DFT-PBEsol predicts that L12 VCo3 has a bulk elastic modulus of 280 GPa.